At the DFT-HSE06 level, the (F_i–O_i) defect complex in zinc blende SiGe (an ordered alloy, charge 0, spin 1/2, about Cs symmetry, nucleus: O with 1 Si at 1.62 Å and 1 Ge at 1.86 Å, part of the defect, 2.61 Å from the atom with the most spin) (remark: this charge is never the stable one; sensitive to the k-mesh) shows a p contribution to the site's PAW-sphere spin magnetisation of 0.025 electrons.